Within DFT (r2SCAN), Y2Sc (space group P-62m) is found to have a volume of 30.7 Å³ per atom.

Within DFT (r2SCAN), ThSiSe (space group I4/mmm) is found to have a reflectance (450 nm) of 40 %, a reflectance (550 nm) of 35 %, a reflectance (633 nm) of 31 % and a reflectance (650 nm) of 31 %.

Sc2Mg2Ir4B (space group I4/mmm) was studied in DFT (r2SCAN), where its absorption of a small sphere in water (400 to 700 nm) equals 15 μm²/μm³ and its absorption of a small sphere in water (700 to 1350 nm) equals 3.4 μm²/μm³.

Within DFT (r2SCAN), Mg2CuZn (space group Cmcm) is found to have an interband ε2 (0.5 eV) of 73, an interband ε2 (0.75 eV) of 73, an interband ε2 (1 eV) of 88, an interband ε2 (1.25 eV) of 66, an interband ε2 (1.5 eV) of 48 and an interband ε2 (2 eV) of 17.

CuInSe2 (space group P3m1) was studied in r²SCAN+rVV10, where its elastic constant (C11) equals 89.7 GPa, its elastic constant (C12) equals 53.5 GPa, its elastic constant (C13) equals 35.5 GPa, its elastic constant (C33) equals 113 GPa, its elastic constant (C44) equals 12.3 GPa and its elastic constant (C14) equals -0.5 GPa.

The 119Sn Mössbauer spectrum of Mg5In4Sn2 (space group Pbam) was studied in DFT (r2SCAN), where its isomer shift against CaSnO3 or SnO2 (Sn) equals 2.29 mm/s, its quadrupole splitting (Sn) equals 0.91 mm/s, its field gradient Vzz (Sn) equals -10.9 ×10²¹ V/m² and its field gradient's asymmetry (Sn) equals 0.23.

Within DFT (r2SCAN), KLi4NbO5 (space group P-1) is found to have a field gradient Vzz (K) of -2.26 ×10²¹ V/m², a field gradient's asymmetry (K) of 0.98, a quadrupole coupling size (K) of 3.30 MHz, a highest NQR line (K) of 1.90 MHz, a field gradient Vzz (Nb) of 13.4 ×10²¹ V/m² and a field gradient's asymmetry (Nb) of 0.29.

ZnPtSbO6 (space group P-31c) was studied in hybrid DFT (HSE06), where its sizes of the largest moments within atomic spheres (Pt) equals 0.26 μB and its sizes of the largest moments within atomic spheres (O) equals 0.11 μB.

NH6AsO4 (space group I-42d) was studied in DFT (r2SCAN), where its mean Bader basin volume (N) equals 16.7 Å³, its mean Bader basin volume (H) equals 2.1 Å³, its mean Bader basin volume (As) equals 8.1 Å³ and its mean Bader basin volume (O) equals 18.0 Å³.

Sc2CoPdGa4 (space group Amm2) was studied in DFT (r2SCAN), where its bulk modulus equals 113 GPa.

Zr2AgZn (space group P4/mmm) was studied in DFT (r2SCAN), where its formation energy equals -0.14 eV per atom.

CaEr2S4 (space group Pnma) was studied in DFT (r2SCAN), where its formation energy equals -2.43 eV per atom.